Calculated properties

crystal; space group; functional; modulus of rigidity (G) [GPa]; tensile modulus [GPa]
SiSF2; No. 38; r2SCAN+rVV10; 13; 32
HfTiIr6; No. 225; r2SCAN; 174; 440
SbTe2; No. 166; r2SCAN+D4; 13; 34
NiHf3S6; No. 62; r2SCAN; 54; 137